{"formula": "cubic Ir-Rh-Zn-Ga compound IrRhZnGa", "sg": "F4̄3m, No. 216", "xc": "optB86b-vdW", "calculated band-gap energy [eV]": 0.00}
{"formula": "BaSr2Sc4O9", "sg": "R-3m", "xc": "HSE06", "calculated band-gap energy [eV]": 4.19}